Simulation summary

| crystal | case | theory | remark | log10 of the equilibrium fractional coverage by the intact molecule, ignoring reactions (250 °C) |
|---|---|---|---|---|
| amorphous SiO2 with 4.1 OH per nm² | (cyclopentadienyl)tris(dimethylamido)hafnium adsorbed on a full inhibitor layer of bis(dimethylamino)dimethylsilane (bound by SiMe2(NMe2)2 + H* → SiC4H12N* + C2H7N; 2.1 per nm²), less one molecule per cell,, 1.45 nm² cell, gas at 10 Pa | transition-state theory on optB88-vdW//r2SCAN+rVV10 | not checked against measurements; one patch of a glass that a learned potential made; the reference layer relaxed to a lower form; the slab has a lower form; with estimated vibrations | -4.8 |
| β-Si3N4(0001) surface with OH and NH densities of 6.0 and 6.0 nm⁻², respectively | tricarbonyl(trimethylenemethane)ruthenium adsorbed on a full inhibitor layer of (dimethylamino)trimethylsilane (bound by SiMe3(NMe2) + H* → SiC3H9* + C2H7N; 2.0 per nm²), cell footprint 1.50 nm², gas pressure set to 10 Pa | transition-state theory on r2SCAN+rVV10 | not checked against measurements; the slab has a lower form; with estimated vibrations | -10.2 |
| clean W(110) surface | bis(cyclopentadienyl)dimethylhafnium adsorbed, cell footprint 1.13 nm², gas pressure set to 10 Pa | transition-state theory on optB88-vdW//r2SCAN+rVV10 | not checked against measurements; the adsorbed molecule has a nearly broken bond | 0.0 |
| bare Ru(0001) | bis(2,4-dimethylpentadienyl)ruthenium adsorbed on a full inhibitor layer of bis(dimethylamino)dimethylsilane (bound by SiMe2(NMe2)2 → SiC6H17N2* + ½ H2; 1.9 per nm²), 1.57 nm² cell, gas at 10 Pa | transition-state theory on r2SCAN+rVV10 | not checked against measurements; with estimated vibrations | -8.2 |